Computed values

Cl adsorbed on clean GaN(10-10), coverage 6.1 nm⁻², 0.99 nm² cell | r²SCAN+rVV10 (remark: a rebuilt layer, which a real surface needn't reach) | E_vac(modified) − E_vac(unmodified), each relative to the potential deep in the slab: 1.23 eV
initially clean Si(111)-(2×2) adatom–rest-atom surface after adsorption of 2.6 Cl atoms per nm², 1.53 nm² cell | rev-vdW-DF2//r²SCAN+rVV10 (remark: a rebuilt layer, which a real surface needn't reach; r2SCAN+rVV10 missed its lab check on level shifts) | E_vac(modified) − E_vac(unmodified), each relative to the potential deep in the slab: 0.34 eV
initially bare Ge(100), with buckled dimers (p(2×2)), after adsorbing 3.1 I per nm², 1.28 nm² cell | r²SCAN+rVV10 (remark: this method missed its lab check on level shifts) | E_vac(modified) − E_vac(unmodified), each relative to the potential deep in the slab: 0.52 eV
a rearranged form of hydroxylated tetragonal SrTiO3(001), SrO-ended, with OH that bridge two Sr and lattice OH, after replacing 5.0 OH per nm² by Br, 1.21 nm² cell | rev-vdW-DF2//r²SCAN+rVV10 (remark: a rebuilt layer, which a real surface needn't reach) | E_vac(modified) − E_vac(unmodified), each relative to the potential deep in the slab: 2.19 eV
initially clean anatase TiO2(001) after adsorption of 3.1 HCl/nm², 1.28 nm² cell | rev-vdW-DF2//r²SCAN+rVV10 (remark: a rebuilt layer, which a real surface needn't reach; the starting surface has a lower form) | E_vac(modified) − E_vac(unmodified), each relative to the potential deep in the slab: 0.94 eV